First-principles data

formula  system  method  shortest bond from adsorbate C to surface Zr [Å]  shortest bond from adsorbate Ga to surface O [Å]  largest Δd(Ga-C) on adsorption [Å]
GaMe3 adsorbed on fluorinated monoclinic ZrO2(001), with 7.5 bridging F per nm²  coverage 0.93 per nm², intact  r2SCAN+rVV10  2.60  2.04  0.125